LaSbTe (P4/nmm)
functional: PET-MAD-S 1.6 (machine-learned potential)
E_form: -1.5 eV per atom

HfZrBr3Cl5 (P1)
functional: PET-MAD-S 1.6+D3(BJ) (machine-learned potential)
E_form: -2.0 eV per atom

Ta2PdS6 (C2/m), sheet, 1 layer
functional: PET-OMat-S (machine-learned potential)
remark: doubtful: it includes the strain energy of another functional's geometry
E_form: -0.9 eV per atom

SnMoSeS3 (Pm)
functional: PBE+D3(BJ)
E_form: -0.5 eV per atom

Ge2Bi3SbTe8 (Pm), two-dimensional (2D) nanosheet, thickness 1 layer
functional: rev-vdW-DF2
E_form: -0.1 eV per atom

Hf3ZrNb2C3N3 (Pm)
functional: PBE
E_form: -1.3 eV per atom

germanium oxide (P63/mmc)
functional: MACE-MPA-0+D3(BJ) (machine-learned potential)
E_form: -1.7 eV per atom
measured: GeO2 (phase not stated): formation enthalpy = -558 kJ/mol (298 K)

Tl4Se3S (Fmm2)
functional: PET-OMat-S (machine-learned potential)
E_form: -0.3 eV per atom

Sn2GeN4 (I-42d)
functional: PBEsol
E_form: 0.1 eV per atom

Ag10NiPdSn4 (Fmm2)
functional: PET-OMat-S (machine-learned potential)
E_form: 0.0 eV per atom

Sn2Si3GeN8 (Pm)
functional: PET-MAD-S 1.6 (machine-learned potential)
E_form: -0.5 eV per atom

ZrTaC2 (P4/mmm)
functional: PBE
E_form: -0.8 eV per atom